Simulation summary

Q: What does r2SCAN with HSE06 band edges give for the point defect $\mathrm{Zn_{As}}$ in CaZn$_{2}$As$_{2}$ (P$\bar{3}$m1, No. 164)?
A: The 0–0 transition energy for electron capture starting from charge state 0 is 0.72 eV, the Franck-Condon shift d$_{FC}$ for capture of an electron by a center of charge 0 is 0.23 eV, the mean phonon energy of the q → q − 1 electron-capture transition with q = 0 is 21 meV, the Huang–Rhys factor (lower bound) for electron capture in the 0 charge state is 11.0, the classical activation energy for non-radiative electron capture by a centre of charge 0 is 0.27 eV and the luminescence band maximum for radiative capture of an electron by the defect with charge 0 is 0.50 eV.

Task: estimate the r2SCAN with HSE06 band edges result for Zr on Y's site in SrY2O4 (Fd-3m) (remark: further charges may be stable).
Answer: E$_{ZPL}$ (hole capture, initial charge 0) 4.73 eV, reorganisation energy λ for hole capture by a centre of charge 0 1.08 eV, mean phonon energy of the q → q + 1 hole-capture transition with q = 0 62 meV, lower-bound Huang-Rhys factor for capture of a hole by the defect with charge 0 17.3, classical activation energy for non-radiative capture of a hole by the defect with charge 0 3.10 eV and emission peak energy for radiative hole capture in charge state 0 3.66 eV